Ba2Pd4Zn3Sn [P-4m2] / r2SCAN meta-GGA / Drude plasma frequency: 4.00 eV / Fermi velocity v_F (rms): 5.19 ×10⁵ m/s / ρλ: 17.1 ×10⁻¹⁶ Ω m² / ħω_p,min: 2.51 eV / highest plasma frequency ω_p in any direction: 4.56 eV / ρλ product along the best axis: 13.1 ×10⁻¹⁶ Ω m²